Simulation summary

Fe5Ir (space group C2/m) by r²SCAN -> average of the 14 shortest interatomic distances from the Ir site 2.703 Å